[r²SCAN] amorphous In-Ga oxide (In:Ga = 1:2), Ga atom (bonded to 5 O; to 4 O without the defect; 2.54 Å from the defect) at interstitial H (charge +1; as a hydroxyl; nearest metals Ga at 2.2 Å, Ga at 2.4 Å, Ga at 2.5 Å, In at 2.9 Å and Ga at 3.3 Å) (remark: such values missed their lab check; a learned potential made the glass): quadrupole coupling C_Q of ⁷¹Ga = -15.4 MHz, field-gradient asymmetry η = 0.76
[HSE06 on r2SCAN geometries] amorphous In-Ga oxide (In:Ga = 2:1), Ga atom (bonded to 5 O; 3.38 Å from the defect) at an O vacancy holding one H (charge +1; as H on metal; the missing O was bonded to 2 In and 2 Ga; nearest metals Ga at 1.8 Å, Ga at 2.6 Å, In at 2.7 Å, Ga at 3.5 Å and Ga at 3.5 Å) (remark: such values missed their lab check; a learned potential made the glass; includes a lasting rearrangement of the glass): quadrupole coupling C_Q of ⁷¹Ga = -15.8 MHz